First-principles data

At the r²SCAN level, a Zn atom (with a share of the trapped electrons; neighbours O at 1.87, 2.19 and 2.22 Å; nearest metal In at 2.46 Å; 2.41 Å from the defect) at an O vacancy holding one H (charge -1; as H on metal; the missing O was bonded to 1 In, 1 Ga and 2 Zn; nearest metals In at 1.9 Å, Ga at 1.9 Å, Zn at 2.4 Å, Zn at 2.4 Å and Zn at 3.4 Å) in amorphous InGaZnO_x (In/Ga/Zn molar ratio 2/1/3) (remark: not checked against measurements; a learned potential made the glass; it may ionize in a larger cell; metals trap two of the electrons, and in HSE06 such forms are almost never as stable as charge +1; without the cell's charged background, about 0.2 eV higher per unit of positive charge; with the core hole its sign may differ) shows a Zn 1s binding energy shift in the initial-state approximation, relative to the Zn mean in the pristine film of 1.30 eV and a change in the atom's initial-state Zn 1s binding energy on introducing the defect of 0.78 eV.

According to a collision-limit estimate on PBE0-D3(BJ), the gas-phase reaction TaCl2(NMe2)3 → TaCl(NMe2)3 + Cl (remark: not checked against measurements) has an upper limit of log10 k∞ (k∞ in s⁻¹) at 200 °C of -26.7, an upper limit of log10 k∞ (k∞ in s⁻¹) at 300 °C of -19.1 and an upper limit of log10 k∞ (k∞ in s⁻¹) at 400 °C of -13.7.

At the transition-state theory on ωB97M-V//r²SCAN+rVV10 level, the reaction [C6H5S]* + Hf(NMe2)4 → NMe2* + [C6H5S]Hf(NMe2)3 (Hf(NMe2)4 = tetrakis(dimethylamido)hafnium) at a full inhibitor layer of benzenethiol (bound by PhSH + OH* → C6H5S* + H2O; 4.2 per nm²) on amorphous HfO2 with 6.7 OH per nm² (1.19 nm² cell, gas at 10 Pa) (remark: not checked against measurements; from a constrained structure, not a true saddle; one patch of a glass that a learned potential made; with estimated vibrations) shows a log10(net TOF / s⁻¹) at 150 °C, without competing reactions of -25.0, a log10(net TOF / s⁻¹) at 250 °C, without competing reactions of -21.7 and a log10(net TOF / s⁻¹) at 350 °C, without competing reactions of -19.4.

At the HSE06 on r²SCAN+rVV10 geometries level, a free-standing (0001) film of 6 cation layers cut from wurtzite (P63mc) AlN (2×2 cell, with 3 × (OH⁻ added on the positive face and H⁺ added on the negative face) per 33 Å² cell) (remark: not checked against measurements) shows a γ_surf (mean of both faces, relative to the crystal and free H2O at 0 K) of -0.04 J m⁻² and an energy relative to bulk wurtzite (P63mc) and isolated H2O at 0 K of -7.2 meV per cation.

At the B2GP-PLYP-D3(BJ)//ωB97X-D3(BJ) level, the gas-phase dissociative electron attachment e⁻ + SiH3(CH2SiMe3) → SiH2(CH2SiMe3) + H⁻ (remark: not checked against measurements) shows a reaction threshold energy from thermochemistry at 0 K of 3.30 eV.

At the r²SCAN+rVV10//rev-vdW-DF2 level, CCN_ad → C2_ad + N_ad on δ-Ni2Si (100) (Ni-terminated, axes b < a < c) (remark: the same calculation in rev-vdW-DF2 missed its lab check) shows an activation energy (E_a) relative to the adsorbed reactant state of 1.70 eV.

At the ωB97M-V//ωB97X-D3(BJ) level, GaCl2⁺ formation from gaseous GaHCl2⁺ by neutral loss of H (remark: not checked against measurements) shows a reaction energy for dissociation at 0 K of 0.48 eV.

At the PBEsol level, the Σ5 (210)[001] symmetric tilt grain boundary in β-Sn (remark: not checked against measurements) shows a work of separation, W_sep of 1.00 J m⁻².

According to r²SCAN-D4//ωB97X-D3(BJ), the Mg(SH)⁻ + SH channel of dissociative attachment to Mg(SH)2 in the gas phase (remark: not checked against measurements) has a reaction threshold energy from thermochemistry at 0 K of 2.19 eV.

According to r²SCAN+rVV10, one CO2 molecule in normal-density SiO2 continuous random network generated by bond switching (at the migration bottleneck of one glass model, inside a ring with 7 Si and 7 O members, centred 2.42 Å from the nearest atom before gas insertion, tightest contact 2.55 Å from guest C to host O) (remark: the glass is a bond-switching model) has a hop distance over the barrier of 2.2 Å, a maximum net displacement of a glass atom in the jump over the barrier of 0.3 Å, a single-jump E_a from the less stable side (coarser settings) of 0.15 eV and an energy barrier for that single jump from its lower-energy side at coarser settings of 0.21 eV.

According to r²SCAN+rVV10, the Si0.5Ge0.5(100)-(2×1):Cl surface (one Cl on each dimer atom) with 13.1 O per nm² then adsorbed (1.23 nm² supercell) (remark: a rebuilt layer, which a real surface needn't reach; from a provisional projection; one random arrangement of the alloy) has an avg. ICOHP (Si–Ge back bonds, intact), before modification, surface Si binding 3 added O of -5.29 eV and an average Si-Ge back-bond ICOHP after surface modification (unbroken bonds, surface Si with 3 added O) of -5.94 eV.

According to ωB97M-V//ωB97X-D3(BJ), the reaction SiHBr3(g) + e⁻ → SiBr3⁺(g) + H⁻(g) + e⁻ (remark: not checked against measurements) has a reaction threshold energy from thermochemistry at 0 K of 10.53 eV.

At the r²SCAN with HSE06 band edges level, the Ti_Al defect in ordered Ga0.125Al0.875N (Cm) (ordered alloy, Wyckoff position 4b coordinated by 4 N atoms at 1.89 Å on average, in the growth limit that minimizes the defect formation energy, with Ti and Al chemical potentials of -2.6 and -1.96 eV referenced to the pure elements) (remark: not checked against measurements) shows an E_form at the VBM (q = +1) of -1.66 eV, an E_form at the VBM (q = 0) of 2.17 eV, an E_form at the VBM (q = -1) of 7.14 eV, an E_form at the VBM (q = -2) of 13.21 eV and an E_form (E_F at midgap) of 0.95 eV.

At the r²SCAN+rVV10//PBE0-D3(BJ) level, the gas-phase reaction AlH(CH3)F → Al(CH2)F + H2 (remark: the same calculation in ωB97M-V missed its lab check on main-group barriers; the saddle lies below the separated products) shows an activation enthalpy at 298 K (one step) of 295.6 kJ mol⁻¹.

At the r²SCAN+rVV10 level, the etch step *WF4 + *F → WF5(g) (the W is an adatom, and takes F from the terrace) on W(110) with a terrace F coverage of 3.5 nm⁻² (1.13 nm² supercell) (remark: not checked against measurements; the reference surface isn't in its lowest form; the surface rearranged as it relaxed) shows an energy barrier of 0.88 eV and an E_a,rev (from an intermediate) of 0.16 eV.

According to rev-vdW-DF2, SiPh(OMe)3 adsorbed on TiN(111), with a full layer of O in the places of the next N (adsorbed as the whole molecule, 0.68 per square nanometre) (remark: an idealized termination; a bond of the surface opens) has a shortest bond from adsorbate O to surface Ti of 2.18 Å.

According to PBEsol + SOC + Landauer transport, a twin boundary on the (21-34) plane of hcp Re (remark: the same calculation in r2SCAN missed its lab check) has a RA of 1.49 fΩ m², an average probability of electron reflection of 59.5 % and a Landauer G/A of 0.3998 ×10¹⁵ S/m².

According to r²SCAN+rVV10, SiH(NMe2)3 adsorbed on bare Ir(111) (adsorbed as the whole molecule, 0.98 per square nanometre) (remark: this method missed its lab check; at best metastable, as a reacted form is lower in r2SCAN+rVV10) has an electronic adsorption energy ΔE_ads, exothermic negative of -1.92 eV.

At the dielectric-dependent range-separated hybrid r²SCAN level, P substitutional at the Se site of freestanding single-layer 1T-PtSe2 (remark: such values missed their lab check) shows a transition level ε(+1/0) measured from the VBM of 0.46 eV, a transition level ε(+1/0) measured down from the CBM of 2.01 eV, a position of the +1/0 defect transition level relative to E_vac of -5.98 eV, a transition level ε(0/−1) measured from the VBM of 1.51 eV, a transition level ε(0/−1) measured down from the CBM of 0.96 eV and a position of the 0/-1 defect transition level relative to E_vac of -4.93 eV.

At the DD-RSH-CAM level, Ba on Si's site in β-Si3N4 (P63/m) (remark: a charge may not be stable) shows a transition level ε(−1/−2) measured from the VBM of 3.02 eV and a transition level ε(−1/−2) measured down from the CBM of 3.86 eV.

According to harmonic transition-state theory on RPBE//rev-vdW-DF2, the reaction acac* → CH3C(CH)O* + CH3CO* on Al/Co-terminated CoAl(110) (acac: acetylacetonate) has a log10 k_f(200 °C) in s⁻¹ of 8.7, a log10 k_f(300 °C) in s⁻¹ of 9.6, a log10 k_f(400 °C) in s⁻¹ of 10.2 and a log10(k_rev/s⁻¹) at 300 °C, per site at unit coverages of 4.9.

According to r²SCAN+rVV10, the antipolar Pbca phase of Hf0.5Zr0.5O2 with Ga substituted on 6.25% of the cation sites and 1.56% of the O sites vacant for charge compensation (epitaxially strained to the (111) plane of the polar phase at +1% biaxial strain, in its own lowest-energy orientation, single Hf15Zr15Ga2O63 SQS) has an O effective coordination number of 3.4 and an average bond length of O of 2.130 Å.

According to HSE06 on r²SCAN geometries, a Ga atom (bonded to 5 O at 1.87 to 1.96 Å) in amorphous In-Ga-O with In:Ga = 1:2 (defect-free, melt-quenched sample 2) (remark: such values missed their lab check; a learned potential made the glass) has a nuclear quadrupole coupling constant C_Q of ⁷¹Ga of -11.3 MHz.

According to HSE06-D3//r²SCAN+rVV10, pyridine adsorbed on a free monolayer of WS2 (adsorbed as the whole molecule, 0.72 per square nanometre) (remark: not checked against measurements) has an electronic adsorption energy ΔE_ads, exothermic negative of -0.68 eV.